{"formula": "Ni3Lu2Si5", "sg": "Ibam, #72", "case": "under uniaxial strain of -1% in the [010] direction", "xc": "DFT (r2SCAN)", "density of states within about 0.4 eV of the Fermi energy [states/eV per atom]": 0.257}
{"formula": "scandium orthoniobate", "sg": "P-4m2, #115", "xc": "DFT-PBE", "directional harmonic mean hole mass ⟨1/mh*⟩⁻¹ [m_e]": 1.429}
{"formula": "AlRhTi", "sg": "P3m1, #156", "xc": "DFT-PBE", "ρ [g/cm^3]": 6.380, "⟨dNN⟩ [Å]": 2.632, "unit-cell parameter a [Å]": 2.899, "c-axis lattice parameter [Å]": 6.354, "⟨d⟩ from the Rh site to its 12 NNs [Å]": 2.766}
{"formula": "1T-niobium(IV) selenide", "case": "(0001) plane strained biaxially by -1%", "xc": "PBE+D3(BJ)", "remark": "without LO-TO splitting", "highest-frequency Γ mode without LO–TO splitting [cm-1]": 315}
{"formula": "NiPtMo", "sg": "Imm2, #44", "xc": "DFT-PBE", "calculated bandgap energy [eV]": 0.00}
{"formula": "AlYSc3N5", "sg": "R3m, #160", "xc": "MACE-MPA-0 (machine-learned potential)", "remark": "without LO-TO splitting", "highest-frequency Γ mode without LO–TO splitting [cm-1]": 649}
{"formula": "ZrBe12", "sg": "I4/mmm, #139", "xc": "PET-OMat-S (machine-learned potential)", "lowest zone-center optical phonon frequency (negative if imaginary) [cm-1]": 229.4}
{"formula": "chalcopyrite magnesium silicon nitride", "sg": "I-42d, #122", "case": "(001) plane strained biaxially by +0.75%", "xc": "DFT-PBE", "unit-cell parameter a [Å]": 4.658, "c-axis lattice parameter [Å]": 7.985, "ρ [g/cm^3]": 3.082, "⟨dNN⟩ [Å]": 1.852, "shortest bond length from N to its first coordination sphere [Å]": 1.764, "distance from N to its farthest first-shell neighbor [Å]": 1.764, "experiment": "unstrained MgSiN2 (Pna21): density 3.12 g/cm³ (X-ray density, X-ray powder diffraction)"}